First-principles data

Q: What does RPBE//r2SCAN+rVV10 give for the reaction Zr* + 4 F* + 4 H2(g) → Zr vacancy + ZrH4(g) + 4 HF(g) at a top Zr atom (originally bonded to 6 F) on β-ZrF4(100) (1.54 nm² cell) (remark: r2SCAN+rVV10 missed its lab check on which materials etch)?
A: The overall ΔE per removed atom is 9.77 eV.

Task: estimate the HSE06-D3(BJ)//r2SCAN+rVV10 result for the etch reaction YF3(s) + CH3OH(g) → YF2(OCH3)(g) + HF(g) of bulk crystalline YF3 [Pnma] (remark: only r2SCAN+rVV10 has a lab check's verdict).
Answer: overall ΔE per removed atom 5.02 eV

Task: estimate the HSE06-D3(BJ)//r2SCAN+rVV10 result for the reaction Mg* + 2 Cl* + PMe3(g) → Mg vacancy + MgCl2(PMe3)(g) at a top Mg atom (originally bonded to 5 Cl) on MgCl2(10-14) (1.56 nm² cell) (remark: not checked against measurements).
Answer: overall ΔE per removed atom 2.25 eV

Q: What does rev-vdW-DF2//r2SCAN+rVV10 give for the etch reaction ScF3(s) + 2 CH4(g) → ScF(CH3)2(g) + 2 HF(g) of bulk crystalline ScF3 [Pm-3m] (remark: only r2SCAN+rVV10 has a lab check's verdict)?
A: The overall ΔE per removed atom is 8.55 eV.

Task: estimate the r2SCAN+rVV10 result for the reaction Al* + 3 F* + HCl(g) → AlF2Cl(g) + HF(g) at the added Al atom (originally bonded to 5 F) on α-AlF3(01-12) + 1 AlF3 (surface unit cell of 1.92 nm²) (remark: this method missed its lab check on which materials etch).
Answer: overall ΔE per removed atom 3.73 eV

Q: What does RPBE//r2SCAN+rVV10 give for the reaction Ca* + 2 F* + 2 Sn(acac)2(g) → Ca vacancy + Ca(acac)2(g) + 2 SnF(acac)(g) at a top Ca atom (originally bonded to 7 F) on CaF2(111) (surface unit cell of 1.52 nm²) (remark: r2SCAN+rVV10 missed its lab check on which materials etch)?
A: The overall ΔE per removed atom is 2.74 eV.

Task: estimate the ωB97M-V//r2SCAN+rVV10 result for the etch reaction NiCl2(s) + HBr(g) → NiClBr(g) + HCl(g) of bulk NiCl2 [R-3m] (remark: only r2SCAN+rVV10 has a lab check's verdict).
Answer: overall ΔE per removed atom 2.48 eV

Q: What does HSE06-D3(BJ)//r2SCAN+rVV10 give for the reaction Hf* + 4 F* + CH4(g) → Hf vacancy + HfF3(CH3)(g) + HF(g) at a top Hf atom (originally bonded to 6 F) on HfF4(100) (surface unit cell of 1.52 nm²) (remark: r2SCAN+rVV10 missed its lab check on which materials etch)?
A: The overall ΔE per removed atom is 5.38 eV.

Q: What does RPBE//r2SCAN+rVV10 give for the reaction Al* + 3 HCl(g) + PMe3(g) → Al vacancy holding 3 H + AlCl3(PMe3)(g) at a top Al atom (originally bonded to 3 O) on clean a-Al2O3 (surface unit cell of 1.11 nm²) (remark: not checked against measurements; one patch of a glass that a learned potential made)?
A: The overall ΔE per removed atom is -3.04 eV.

Task: estimate the r2SCAN+rVV10 result for the reaction Ga* + 3 F* + Hacnac(g) → Ga vacancy + GaF2(acnac)(g) + HF(g) (acnac = 4-iminopent-2-en-2-olate) at a top Ga atom (originally bonded to 3 F and 2 O) on β-Ga2O3(010) slab with a fluorinated surface holding 11.6 F per nm² (surface unit cell of 1.37 nm²) (remark: this method missed its lab check on which materials etch; the surface is metastable, as it has a lower form).
Answer: overall ΔE per removed atom 3.81 eV

Task: estimate the HSE06-D3(BJ)//r2SCAN+rVV10 result for the reaction In* + 3 Hhfac(g) → In vacancy holding 3 H + In(hfac)3(g) at a top In atom (originally bonded to 5 O) on bare bixbyite In2O3(111) (1.78 nm² cell) (remark: r2SCAN+rVV10 missed its lab check on which materials etch).
Answer: overall ΔE per removed atom -1.24 eV

Q: What does r2SCAN+rVV10 give for the reaction Hf* + 4 Cl* + 3 C2H6(g) → Hf vacancy + HfCl(C2H5)3(g) + 3 HCl(g) at a top Hf atom (originally bonded to 4 O and 3 Cl) on chlorinated (-111) facet of m-HfO2 carrying 9.2 Cl per square nanometre (surface unit cell of 1.31 nm²) (remark: this method missed its lab check on which materials etch; includes the strain of a crowded layer; may include a rearrangement of the surface)?
A: The overall ΔE per removed atom is 8.38 eV.

Task: estimate the ωB97M-V//r2SCAN+rVV10 result for the etch reaction MgF2(s) + 2 CH4(g) → Mg(CH3)2(g) + 2 HF(g) of bulk crystalline MgF2 [P42/mnm] (remark: only r2SCAN+rVV10 has a lab check's verdict).
Answer: overall ΔE per removed atom 8.29 eV

Task: estimate the HSE06-D3(BJ)//r2SCAN+rVV10 result for the reaction Zn* + 2 F* + SiI4(g) → Zn vacancy + ZnFI(g) + SiFI3(g) at a top Zn atom (originally bonded to 4 F and 1 O) on fluorine-passivated wurtzite ZnO(10-10) with 11.9 fluorine atoms per nm² (surface unit cell of 1.34 nm²) (remark: r2SCAN+rVV10 missed its lab check on which materials etch; the surface is metastable, as it has a lower form).
Answer: overall ΔE per removed atom 1.18 eV

Task: estimate the RPBE//r2SCAN+rVV10 result for the reaction Al* + 3 F* + Si(CH3)3(OCH3)(g) → Al vacancy + AlF2(OCH3)(g) + SiF(CH3)3(g) at a top Al atom (originally bonded to 4 F and 2 O) on amorphous form of AlOF (on a reconstructed surface, cell area 1.39 nm²) (remark: r2SCAN+rVV10 missed its lab check on which materials etch; one site of one small amorphous model).
Answer: overall ΔE per removed atom 2.94 eV

Task: estimate the r2SCAN+rVV10 result for the reaction Ga* + 3 F* + 3 CH4(g) → Ga vacancy + Ga(CH3)3(g) + 3 HF(g) at a top Ga atom (originally bonded to 5 F) on amorphous form of GaF3 (surface unit cell of 1.39 nm²) (remark: this method missed its lab check on which materials etch; one site of one small amorphous model).
Answer: overall ΔE per removed atom 6.14 eV

Q: What does ωB97M-V//r2SCAN+rVV10 give for the reaction Ti* + 4 F* + Sn(acac)2(g) → Ti vacancy + TiF3(acac)(g) + SnF(acac)(g) at a top Ti atom (originally bonded to 4 O and 2 F) on fluorinated anatase TiO2(101) carrying 10.3 F/nm² (surface unit cell of 1.16 nm²) (remark: r2SCAN+rVV10 missed its lab check on which materials etch)?
A: The overall ΔE per removed atom is 3.38 eV.

Q: What does ωB97M-V//r2SCAN+rVV10 give for the etch reaction ZnF2(s) + NH3(g) → ZnF2(NH3)(g) of bulk crystalline ZnF2 [P42/mnm] (remark: only r2SCAN+rVV10 has a lab check's verdict)?
A: The overall ΔE per removed atom is 1.79 eV.

Q: What does HSE06-D3(BJ)//r2SCAN+rVV10 give for the reaction In* + 3 F* + Zn(C2H5)2(g) → In vacancy + InF2(C2H5)(g) + ZnF(C2H5)(g) at a top In atom (originally bonded to 6 F) on InF3(01-12) (surface unit cell of 1.17 nm²) (remark: r2SCAN+rVV10 missed its lab check on which materials etch)?
A: The overall ΔE per removed atom is 3.98 eV.

Task: estimate the ωB97M-V//r2SCAN+rVV10 result for the reaction Sn* + 4 F* + 4 Al(CH3)3(g) → Sn vacancy + Sn(CH3)4(g) + 4 AlF(CH3)2(g) at a top Sn atom (originally bonded to 5 O and 1 F) on rutile-structured SnO2(110) after surface fluorination to 9.3 F/nm² (surface unit cell of 1.29 nm²) (remark: r2SCAN+rVV10 missed its lab check on which materials etch; sensitive to the slab's thickness; the last uptake includes an O atom's return to its site).
Answer: overall ΔE per removed atom 0.45 eV

Task: estimate the rev-vdW-DF2//r2SCAN+rVV10 result for the reaction Zr* + 4 F* + Hhfac(g) → Zr vacancy + ZrF3(hfac)(g) + HF(g) at a top Zr atom (originally bonded to 6 F) on β-ZrF4(-111) (1.80 nm² cell) (remark: r2SCAN+rVV10 missed its lab check on which materials etch).
Answer: overall ΔE per removed atom 2.05 eV

Q: What does RPBE//r2SCAN+rVV10 give for the reaction Co* + 2 Cl* + 2 H2(g) → Co vacancy + CoH2(g) + 2 HCl(g) at a top Co atom (originally bonded to 5 Cl) on CoCl2(10-14) (1.49 nm² cell) (remark: r2SCAN+rVV10 missed its lab check on which materials etch)?
A: The overall ΔE per removed atom is 3.94 eV.

Task: estimate the HSE06-D3(BJ)//r2SCAN+rVV10 result for the etch reaction NiO(s) + 2 CH3OH(g) → Ni(OCH3)2(g) + H2O(g) of bulk crystalline NiO [Fm-3m] (remark: only r2SCAN+rVV10 has a lab check's verdict).
Answer: overall ΔE per removed atom 2.49 eV

Q: What does RPBE//r2SCAN+rVV10 give for the etch reaction LaF3(s) + 2 PMe3(g) → LaF3(PMe3)2(g) of bulk LaF3 [P-3c1] (remark: only r2SCAN+rVV10 has a lab check's verdict)?
A: The overall ΔE per removed atom is 1.45 eV.